First-principles data

We ran rev-vdW-DF2 on a (101)-oriented Al3Fe4 surface (I4/mmm) (8.7 Å slab) and found that its magnetic moment is 1.26 μB/atom.
When the (010) surface of PtNi2Cu3 (Cm) (6.5 Å film) is calculated with HSE, the magnetic moment is 0.34 μB/atom.
We ran SOGGA on a (0001)-oriented Co2CuNi3 surface (P-3m1) (6.1 Å slab) and found that its magnetic moment is 0.94 μB/atom.
When Ni3PtSi6V2 (Fmm2) is calculated with optPBE-vdW, the magnetic moment is 0.05 μB/atom.